r2SCAN+rVV10 gives NiAs-type titanium(II) sulfide a density of 4.52 g/cm³, an energy above competing phases of 66 meV/atom, a cohesive energy of 5.63 eV/atom and a states at Fermi level of 0.69 per eV per atom. In the lab, it shows a density of 4.46 g/cm³ (hexagonal, theoretical density).

r2SCAN+rVV10 predicts that high-temperature hexagonal barium monoaluminate has a density of 4.11 g/cm³, an energy above competing phases of -13 meV/atom and a cohesive energy of 6.38 eV/atom. Experiment gives BaAl2O4 (P63) a density of 3.99 g/cm³.

r2SCAN predicts that MnFe4Ge3 [Pm, no. 6] has a density of 7.88 g/cm³, an energy above competing phases of 84 meV/atom, a cohesive energy of 4.20 eV/atom and a states at Fermi level of 0.40 per eV per atom.

r2SCAN+D4 gives NbO2I [Pnma, no. 62] a density of 5.34 g/cm³ and an energy above competing phases of -18 meV/atom.

r2SCAN predicts that Sc4Zn3Ga [R-3m, no. 166] has a density of 5.00 g/cm³, an energy above competing phases of 0 meV/atom, a cohesive energy of 3.40 eV/atom and a states at Fermi level of 0.75 per eV per atom.

r2SCAN predicts that Ni5Zn2Si [I4/mmm] has a density of 8.52 g/cm³, an energy above competing phases of 39 meV/atom, a cohesive energy of 4.17 eV/atom and a states at Fermi level of 0.51 per eV per atom.

r2SCAN gives Sc2Co3Al [R-3m, no. 166] a density of 5.55 g/cm³, an energy above competing phases of 13 meV/atom, a cohesive energy of 4.67 eV/atom and a states at Fermi level of 0.59 per eV per atom.

r2SCAN gives Y2Ni3Sn5 [Cmc21] a density of 7.86 g/cm³, an energy above competing phases of 41 meV/atom, a cohesive energy of 4.33 eV/atom and a states at Fermi level of 0.37 per eV per atom.

r2SCAN predicts that YPdSi [Pmmn, no. 59] has a density of 6.60 g/cm³, an energy above competing phases of -43 meV/atom, a cohesive energy of 5.35 eV/atom and a states at Fermi level of 0.29 per eV per atom.

r2SCAN+rVV10 predicts that MgAlCrS4 [Imma] has a density of 2.94 g/cm³, an energy above competing phases of 4 meV/atom and a cohesive energy of 4.42 eV/atom.

r2SCAN+rVV10 predicts that In2TeS2 [I4_1md, no. 109] has a density of 4.52 g/cm³, an energy above competing phases of 36 meV/atom and a cohesive energy of 3.39 eV/atom.

r2SCAN+rVV10 gives Y2Se3 [Fddd] a density of 4.82 g/cm³, an energy above competing phases of -69 meV/atom and a cohesive energy of 5.55 eV/atom. Experimentally, it has a density of 5.13 g/cm³.

r2SCAN+rVV10 gives Sr3In2 [I4/mmm, no. 139] a density of 4.41 g/cm³, an energy above competing phases of 33 meV/atom, a cohesive energy of 2.68 eV/atom and a states at Fermi level of 0.51 per eV per atom.

r2SCAN gives SrAs2O6 [P-31m] a density of 4.92 g/cm³, an energy above competing phases of -100 meV/atom and a cohesive energy of 4.63 eV/atom.

r2SCAN predicts that Au8GeS6 [Pna2_1, no. 33] has a density of 8.84 g/cm³, an energy above competing phases of 114 meV/atom and a cohesive energy of 3.32 eV/atom.

r2SCAN gives Fe5Ni [P-3m1, no. 164] a density of 8.08 g/cm³, an energy above competing phases of 8 meV/atom, a cohesive energy of 4.70 eV/atom and a states at Fermi level of 0.41 per eV per atom.